Compound	Space group	Case	Theory	Result
Cu3SbSe4	I-42m	calcium on the antimony site, 1 in 4	MACE-MPA-0 (machine-learned potential)	ΔE_sub -2.2 eV
Tl2ZrSe3(010) slab	P21/m	4.0 Å film	PBEsol	specific surface energy 0.3 J m-2
PdAuCuSn2	P3m1	-	r2SCAN	density of states N(E) averaged over approximately E_F ± 0.2 eV 0.305 states/eV per atom
Lu2GeSiO7	Cm	neutral H interstitial, 33-atom cell	PBEsol+D3(BJ)	total spin moment m_s of the cell 1 μB; maximum site-projected spin moment 0.327 μB